Computed values

According to HSE06 hybrid DFT, Hf on Ga's site next to Li on Ga's site in β-Ga2O3 (C2/m) (charge 0, spin 1/2, on the Ga site with 6 O at a mean 2.00 Å and the Ga site with 6 O at a mean 2.00 Å, about C1 symmetry, nucleus: Ga with 4 O at 1.81 to 1.90 Å, 1.9 Å from the atom with the most spin) (remark: the isotropic part lacks core polarization) has a smallest-magnitude principal value of the ⁶⁹Ga hyperfine tensor of -80.9 MHz, a middle principal value of A(⁶⁹Ga) by magnitude of -86.3 MHz and a gallium-69 hyperfine parameter along the principal axis of strongest coupling of -89.6 MHz.

According to HSE06 hybrid DFT, In on Ga's site next to a vacancy of Ga in wurtzite GaN (P63mc) (charge -2, spin 1/2, about Cs symmetry, nucleus: Ga with 4 N at 1.85 to 1.99 Å, 3.84 Å from the atom with the most spin, mean of 2 alike) (remark: the isotropic part lacks core polarization) has a smallest-magnitude principal value of the ⁶⁹Ga hyperfine tensor of -5.77 MHz, a middle principal value of A(⁶⁹Ga) by magnitude of -6.53 MHz and a gallium-69 hyperfine parameter along the principal axis of strongest coupling of -6.72 MHz.